DFT results

## tin sesquioxide (P21/c), temperature: 300
r2SCAN+rVV10 results
largest principal value of the lattice thermal conductivity tensor at 300 K from r²SCAN with van der Waals interactions: 13.7 W/mK
average lattice thermal conductivity κL at 300 K without isotope scattering (Boltzmann transport equation, r2SCAN): 9.24 W/mK
four-phonon (4ph) share of scattering among the phonons responsible for heat transport at 300 K from the Peierls–Boltzmann equation in r2SCAN: 3.0 %
MFP below which phonons contribute 50% of κ_lat at 300 K (r²SCAN, BTE): 100.5 nm
lattice thermal conductivity along the a axis at 300 K from the Boltzmann transport equation with r2SCAN: 3.48 W/mK
b-axis lattice thermal conductivity at 300 K from the Boltzmann transport equation with r2SCAN: 10.34 W/mK

## Ge2Te3 (R-3), temperature: 300
r2SCAN+rVV10 results
largest principal value of the lattice thermal conductivity tensor at 300 K from r²SCAN with van der Waals interactions: 0.60 W/mK
average lattice thermal conductivity κL at 300 K without isotope scattering (Boltzmann transport equation, r2SCAN): 0.51 W/mK
four-phonon (4ph) share of scattering among the phonons responsible for heat transport at 300 K from the Peierls–Boltzmann equation in r2SCAN: 19.0 %
MFP below which phonons contribute 50% of κ_lat at 300 K (r²SCAN, BTE): 3.5 nm

## CuBiO2 (P21/m)
r2SCAN+rVV10 results
largest principal value of the lattice thermal conductivity tensor at 300 K from r²SCAN with van der Waals interactions: 6.8 W/mK

## ScBiS3 (P21/m)
r2SCAN+D4 results
largest principal value of the lattice thermal conductivity tensor at 300 K from r²SCAN with van der Waals interactions: 6.8 W/mK

## Sb2S3 (P21/c)
r2SCAN+rVV10 results
largest principal value of the lattice thermal conductivity tensor at 300 K from r²SCAN with van der Waals interactions: 3.1 W/mK

## 1T-platinum disulfide (P-3m1)
r2SCAN+rVV10 results
largest principal value of the lattice thermal conductivity tensor at 300 K from r²SCAN with van der Waals interactions: 126.9 W/mK

## Te2SO7 (Pmn21)
r2SCAN+rVV10 results
largest principal value of the lattice thermal conductivity tensor at 300 K from r²SCAN with van der Waals interactions: 2.1 W/mK

## KSbO3 (R-3)
r²SCAN results
largest principal value of the lattice thermal conductivity tensor at 300 K from r²SCAN with van der Waals interactions: 8.13 W/mK